Simulation summary

SiO2 on (111)-oriented Si, Si atom (bonded to 4 Si at 2.38 to 2.48 Å; 1.4 Å from the defect's centre; 0.4 Å into the Si from the interface) at an O vacancy (charge 0; 1.0 Å into the amorphous SiO2 from the interface) in a stack | HSE06 ΔSCF (remark: atoms' shifts narrowly missed their lab check; one small model of the interface; the frozen core made Si's shifts 12% too large in test molecules) | Si 2p core-level shift relative to the same atom in the defect-free structure: -0.66 eV
nitrided SiO2 on 4H-SiC(11-20), Si atom (bonded to 1 H at 1.79 Å and 3 C at 1.83 to 1.86 Å; bonded to the added H; 3.9 Å into the 4H-SiC from the interface) at interstitial H (charge +1; 3.3 Å into the 4H-SiC from the interface) in a stack | PBEsol ΔSCF on HSE06 geometries (remark: atoms' shifts narrowly missed their lab check; one small model of the interface; the frozen core made Si's shifts 12% too large in test molecules) | Si 2p core-level shift relative to the same atom in the defect-free structure: 1.02 eV | Si 2p core-level shift in the initial-state approximation, with respect to the same atom in the absence of the defect: 1.09 eV | final-state (screening) contribution to the Si 2p binding energy shift relative to the same atom in the defect-free structure: -0.07 eV
monoclinic HfO2(001) on amorphous SiO2, Si atom (bonded to 4 O at 1.58 to 1.70 Å; 1.8 Å from the defect's centre; 1.1 Å into the amorphous SiO2 from the interface) at an O vacancy (charge +2; 0.6 Å into the amorphous SiO2 from the interface) in a stack | HSE06 ΔSCF (remark: atoms' shifts narrowly missed their lab check; one small model of the interface; atoms move off their sites; the frozen core made Si's shifts 12% too large in test molecules) | core-level shift (CLS) of Si 2p from its mean binding energy inside the pristine (defect-free) amorphous SiO2: 0.88 eV
Si3N4 on Si(111), Si atom (bonded to 4 N at 1.66 to 1.82 Å; 2.3 Å from the defect's centre; 4.6 Å into the amorphous Si3N4 from the interface) at interstitial H (charge +1; 3.3 Å into the amorphous Si3N4 from the interface) in a stack | r2SCAN ΔSCF on HSE06 geometries (remark: atoms' shifts narrowly missed their lab check; one small model of the interface; the frozen core made Si's shifts 12% too large in test molecules; includes this model's interface dipole) | Si 2p binding energy minus its mean over interior atoms of the silicon without the defect: 3.35 eV
Si4O5N2 on Si(001), Si atom (bonded to 1 N at 1.87 Å and 3 Si at 2.42 to 2.45 Å; bonded to the added N; 1.8 Å into the Si from the interface) at a Si dangling bond (backed by three Si, a centre of the Pb family) with N in place of the Si (charge 0; 0.8 Å into the Si from the interface) in a stack | HSE06 ΔSCF (remark: atoms' shifts narrowly missed their lab check; one small model of the interface; the frozen core made Si's shifts 12% too large in test molecules) | Si 2p binding energy minus its mean over interior atoms of the silicon without the defect: 1.07 eV
a-Al2O3 on a-SiO2, Si atom (bonded to 1 H at 1.48 Å and 4 O at 1.70 to 1.78 Å; bonded to the added H; 4.1 Å into the amorphous SiO2 from the interface) at interstitial H (charge -1; 4.5 Å into the amorphous SiO2 from the interface) in a stack | PBEsol ΔSCF on HSE06 geometries (remark: atoms' shifts narrowly missed their lab check; one small model of the interface; the frozen core made Si's shifts 12% too large in test molecules) | Si 2p core-level shift relative to the same atom in the defect-free structure: -2.21 eV | Si 2p core-level shift in the initial-state approximation, with respect to the same atom in the absence of the defect: -1.98 eV | final-state (screening) contribution to the Si 2p binding energy shift relative to the same atom in the defect-free structure: -0.23 eV
pseudomorphic Si0.5Ge0.5 on Si(001), Si atom (bonded to 2 Si at 2.41 to 2.47 Å and 1 Ge at 2.58 Å; 1.7 Å from the defect's centre; 0.5 Å into the Si from the interface) at a Si vacancy (charge -2; 0.7 Å into the Si0.5Ge0.5 from the interface) in a stack | r2SCAN ΔSCF on HSE06 geometries (remark: atoms' shifts narrowly missed their lab check; one small model of the interface; the frozen core made Si's shifts 12% too large in test molecules; includes this model's interface dipole) | ΔE_B(Si 2p) with respect to the mean E_B inside the Si0.5Ge0.5 without the defect: -0.18 eV
orthorhombic Hf0.5Zr0.5O2(100) on amorphous SiO2, Si atom (bonded to 4 O at 1.58 to 1.70 Å; 4.7 Å from the defect's centre; 1.0 Å into the amorphous SiO2 from the interface) at an O vacancy with added 2 H (charge +4; 0.4 Å into the amorphous SiO2 from the interface) in a stack | HSE06 ΔSCF (remark: atoms' shifts narrowly missed their lab check; one small model of the interface; the alloy is an ordered stand-in; the passivant doesn't stay bonded at the defect; the frozen core made Si's shifts 12% too large in test molecules) | core-level shift (CLS) of Si 2p from its mean binding energy inside the pristine (defect-free) amorphous SiO2: 1.06 eV
(001) silicon with HfO2 over an interlayer of SiO2, Si atom (bonded to 1 O at 1.68 Å and 3 Si at 2.39 to 2.54 Å; 1.3 Å from the defect's centre; 0.4 Å into the Si from the Si/SiO2 interface at the channel's lower face) at an O vacancy (charge 0; 0.2 Å into the Si from the Si/SiO2 interface at the channel's lower face) in a stack | r2SCAN ΔSCF on HSE06 geometries (remark: atoms' shifts narrowly missed their lab check; one small model of the interface; the frozen core made Si's shifts 12% too large in test molecules) | Si 2p binding energy minus its mean over interior atoms of the silicon without the defect: 1.30 eV
diamond cubic Si, Se–Au defect pair (SeSi–AuSi), charge -1, atom: Si with 3 Si at 2.32 to 2.33 Å and 1 Au at 2.34 Å, 2.3 Å from the defect | HSE06 ΔSCF on r2SCAN geometries (remark: such values missed their lab check; one k-point can split like atoms by about 0.3 eV; the frozen core may make Si's shifts 10 to 20% too large) | Si 2p core-level binding energy shift from the defect-free crystal: -1.11 eV
HfO2/SiO2 on Si0.75Ge0.25(001) pseudomorphically strained to Si, Si atom (bonded to 1 H at 1.47 Å, 2 Si at 2.34 to 2.35 Å and 1 Ge at 2.39 Å; bonded to the added H; 4.6 Å into the Si0.75Ge0.25 from the Si0.75Ge0.25/SiO2 interface at the channel's upper face) at a Si vacancy with added 3 H (charge -1; 3.2 Å into the Si0.75Ge0.25 from the Si0.75Ge0.25/SiO2 interface at the channel's upper face) in a stack | PBEsol ΔSCF on HSE06 geometries (remark: atoms' shifts narrowly missed their lab check; one small model of the interface; the alloy is an ordered stand-in; the frozen core made Si's shifts 12% too large in test molecules) | Si 2p core-level shift relative to the same atom in the defect-free structure: -0.42 eV | Si 2p core-level shift in the initial-state approximation, with respect to the same atom in the absence of the defect: -0.57 eV | final-state (screening) contribution to the Si 2p binding energy shift relative to the same atom in the defect-free structure: 0.15 eV
(001) silicon with Hf0.5Zr0.5O2 over an interlayer of SiO2, Si atom (bonded to 4 Si at 2.34 to 2.35 Å; 2.7 Å from the defect's centre; 7.1 Å into the Si from the Si/SiO2 interface at the channel's lower face) at interstitial H (charge -1; 7.4 Å into the Si from the Si/SiO2 interface at the channel's lower face) in a stack | HSE06 ΔSCF (remark: atoms' shifts narrowly missed their lab check; one small model of the interface; the frozen core made Si's shifts 12% too large in test molecules) | Si 2p core-level shift relative to the same atom in the defect-free structure: -0.49 eV
Si2N2O on (001)-oriented Si, Si atom (bonded to 1 N at 1.76 Å and 3 Si at 2.35 to 2.47 Å; 1.3 Å from the defect's centre; 0.7 Å into the Si from the interface) at an O vacancy (charge 0; 0.5 Å into the amorphous Si2N2O from the interface) in a stack | r2SCAN ΔSCF on HSE06 geometries (remark: atoms' shifts narrowly missed their lab check; one small model of the interface; the frozen core made Si's shifts 12% too large in test molecules) | Si 2p binding energy minus its mean over interior atoms of the silicon without the defect: 0.81 eV
SiO2/Si3N4 stack, Si atom (bonded to 1 O at 1.65 Å and 3 N at 1.72 to 1.76 Å; 3.0 Å from the defect's centre; 1.8 Å into the amorphous Si3N4 from the interface) at an N dangling bond (backed by two Si) with Se in place of the N (charge 0; 4.2 Å into the amorphous Si3N4 from the interface) in a stack | PBEsol ΔSCF on HSE06 geometries (remark: atoms' shifts narrowly missed their lab check; one small model of the interface; the frozen core made Si's shifts 12% too large in test molecules) | Si 2p core-level shift relative to the same atom in the defect-free structure: 0.01 eV | Si 2p core-level shift in the initial-state approximation, with respect to the same atom in the absence of the defect: 0.09 eV | final-state (screening) contribution to the Si 2p binding energy shift relative to the same atom in the defect-free structure: -0.08 eV
amorphous SiO2 on β-Ga2O3(-201), Si atom (bonded to 3 O at 1.60 to 1.64 Å and 1 Si at 2.28 Å; 2.6 Å from the defect's centre; 2.5 Å into the amorphous SiO2 from the interface) at an O vacancy (charge 0; 1.3 Å into the amorphous SiO2 from the interface) in a stack | HSE06 ΔSCF (remark: atoms' shifts narrowly missed their lab check; one small model of the interface; the frozen core made Si's shifts 12% too large in test molecules) | Si 2p core-level shift relative to the same atom in the defect-free structure: -2.30 eV
SiO2 on polar-face GaN, Si atom (bonded to 3 O at 1.62 to 1.65 Å and 1 Si at 2.36 Å; 1.2 Å from the defect's centre; 5.0 Å into the amorphous SiO2 from the interface at the N face (000-1) of GaN) at an O vacancy (charge 0; 4.1 Å into the amorphous SiO2 from the interface at the N face (000-1) of GaN) in a stack | PBEsol ΔSCF on HSE06 geometries (remark: atoms' shifts narrowly missed their lab check; one small model of the interface; the frozen core made Si's shifts 12% too large in test molecules) | Si 2p core-level shift relative to the same atom in the defect-free structure: -0.69 eV | Si 2p core-level shift in the initial-state approximation, with respect to the same atom in the absence of the defect: -0.26 eV | final-state (screening) contribution to the Si 2p binding energy shift relative to the same atom in the defect-free structure: -0.43 eV
zinc blende GaAs, Zn–Si defect pair (ZnGa–SiGa), charge 0, atom: Si with 4 As at 2.37 to 2.40 Å, part of the defect | PBEsol ΔSCF on r2SCAN geometries (remark: such values missed their lab check; one k-point can split like atoms by about 0.3 eV; the frozen core may make Si's shifts 10 to 20% too large; less sure, as charge may have moved towards the hole) | Si 2p XPS chemical shift vs. Si on the Ga site (q = +1): -0.26 eV
4H-SiC, Ag interstitial defect (Ag_i), 4H polytype, charge +1, atom: Si with 4 C at 1.80 to 2.07 Å and 1 Ag at 2.26 Å, 2.3 Å from the defect | PBEsol ΔSCF on r2SCAN geometries (remark: such values missed their lab check; the frozen core may make Si's shifts 10 to 20% too large) | ΔE_B(Si 2p) relative to the same site in the perfect lattice: 0.74 eV | Si 2p core-level binding energy shift relative to the average over Si sites in the perfect crystal: 0.76 eV
HfO2 on Si(001), Si atom (bonded to 3 Si at 2.33 to 2.47 Å; 3.8 Å from the defect's centre; 4.3 Å into the Si from the interface) at a Si vacancy (charge 0; 4.6 Å into the Si from the interface) in a stack | HSE06 ΔSCF (remark: atoms' shifts narrowly missed their lab check; one small model of the interface; atoms move off their sites; the defect has rebonded away from its first site; the frozen core made Si's shifts 12% too large in test molecules) | Si 2p binding energy minus its mean over interior atoms of the silicon without the defect: 0.41 eV
Si3N4 on polar-face GaN, Si atom (bonded to 3 N at 1.73 to 1.77 Å and 1 Si at 2.38 Å; 1.4 Å from the defect's centre; 5.7 Å into the amorphous Si3N4 from the interface at the N face (000-1) of GaN) at an N vacancy (charge +1; 5.3 Å into the amorphous Si3N4 from the interface at the N face (000-1) of GaN) in a stack | HSE06 ΔSCF (remark: atoms' shifts narrowly missed their lab check; one small model of the interface; includes a wider rearrangement of the stack; atoms move off their sites; a bond of the stack has broken; the frozen core made Si's shifts 12% too large in test molecules) | core-level shift (CLS) of Si 2p from its mean binding energy inside the pristine (defect-free) amorphous Si3N4: -0.61 eV
zinc blende SiGe, Ir substitutional on Si (IrSi), an ordered alloy, charge -1, atom: Si with 4 Ge at 2.39 to 2.40 Å, 4.1 Å from the defect | HSE06 ΔSCF on r2SCAN geometries (remark: such values missed their lab check; metastable, as the same atoms form a lower defect; the ground state's spin is unsure; one k-point can split like atoms by about 0.3 eV; the frozen core may make Si's shifts 10 to 20% too large) | Si 2p core-level binding energy shift from the defect-free crystal: -0.46 eV
alpha-Al2O3 (space group #167), Si–Ga defect pair (SiAl–GaAl), charge -1, atom: Si with 6 O at 1.79 to 1.86 Å, part of the defect | HSE06 ΔSCF on r2SCAN geometries (remark: such values missed their lab check; the frozen core may make Si's shifts 10 to 20% too large) | Si 2p XPS chemical shift vs. Si on the Al site (q = +1): -1.08 eV
SiO2/Si0.75Ge0.25(001) strained to Si, Si atom (bonded to 3 Si at 2.34 to 2.35 Å and 1 Ge at 2.41 Å; 2.4 Å from the defect's centre; 7.5 Å into the Si0.75Ge0.25 from the interface) at interstitial H (charge -1; 8.7 Å into the Si0.75Ge0.25 from the interface) in a stack | r2SCAN ΔSCF on HSE06 geometries (remark: atoms' shifts narrowly missed their lab check; one small model of the interface; the alloy is an ordered stand-in; the frozen core made Si's shifts 12% too large in test molecules) | Si 2p core-level shift relative to the same atom in the defect-free structure: -0.40 eV
wurtzite AlN (space group P63mc), Li on Al's site next to Si on Al's site, charge -1, atom: Si with 4 N at 1.70 to 1.80 Å, part of the defect | HSE06 ΔSCF on r2SCAN geometries (remark: such values missed their lab check; the frozen core may make Si's shifts 10 to 20% too large) | Si 2p XPS chemical shift vs. Si on the Al site (q = +1): -1.22 eV